Calculated properties

Calculations on cubic YScPd2 (Fm-3m) with PET-OMat-S (machine-learned potential) yield an aggregate compressional wave velocity V_P of 4.222 km/s, a speed of sound (shear waves, polycrystal) of 1.805 km/s and a θ_D^el of 223.6 K.
Calculations on cubic Be4IrGa (F-43m) with SevenNet-0+D3(BJ) (machine-learned potential) yield an aggregate compressional wave velocity V_P of 5.884 km/s, a speed of sound (shear waves, polycrystal) of 2.918 km/s and a θ_D^el of 462.8 K.
With hybrid DFT (HSE06), we obtain for cubic Mg3GeO (Pm-3m) an aggregate compressional wave velocity V_P of 6.989 km/s, a speed of sound (shear waves, polycrystal) of 4.335 km/s and a θ_D^el of 579.1 K.
With DFT-PBEsol, we obtain for Pt10SiGe (P-1) (remark: doubtful: it relaxed to a cell whose proportions differ from the given one's by over 8%) an aggregate compressional wave velocity V_P of 3.938 km/s, a speed of sound (shear waves, polycrystal) of 1.475 km/s and a θ_D^el of 202.1 K.
Calculations on monoclinic ordered ZnTe0.75Se0.25 (Cm) with hybrid DFT (HSE06) yield an aggregate compressional wave velocity V_P of 3.114 km/s, a speed of sound (shear waves, polycrystal) of 1.443 km/s and a θ_D^el of 151.5 K.
With DFT-PBEsol, we obtain for trigonal SiC3 (P31m) an aggregate compressional wave velocity V_P of 13.88 km/s, a speed of sound (shear waves, polycrystal) of 8.845 km/s and a θ_D^el of 1449 K.
Calculations on monoclinic Ti2TaMo3 (P2/m) with DFT-PBEsol yield an aggregate compressional wave velocity V_P of 5.313 km/s, a speed of sound (shear waves, polycrystal) of 2.371 km/s and a θ_D^el of 317.8 K.
With PET-OMat-S (machine-learned potential), we obtain for cubic MgScPdNi (F-43m) an aggregate compressional wave velocity V_P of 4.884 km/s, a speed of sound (shear waves, polycrystal) of 2.285 km/s and a θ_D^el of 303.0 K.
With DFT-PBEsol, we obtain for Si3GeC4 (P-43m) an aggregate compressional wave velocity V_P of 10.62 km/s, a speed of sound (shear waves, polycrystal) of 6.666 km/s and a θ_D^el of 991.2 K.
Calculations on tetragonal ordered MgCuAs0.75P0.25 (I4mm) with DFT-PBEsol yield an aggregate compressional wave velocity V_P of 5.111 km/s, a speed of sound (shear waves, polycrystal) of 2.668 km/s and a θ_D^el of 353.6 K.
Calculations on tetragonal ordered Mg0.5Cd0.25Hg0.25Se (I-4) with AM05 yield an aggregate compressional wave velocity V_P of 3.677 km/s, a speed of sound (shear waves, polycrystal) of 1.654 km/s and a θ_D^el of 183.9 K.
With SevenNet-l3i5 (machine-learned potential), we obtain for cubic AuZnGe (F-43m) an aggregate compressional wave velocity V_P of 2.977 km/s, a speed of sound (shear waves, polycrystal) of 0.540 km/s and a θ_D^el of 68.17 K.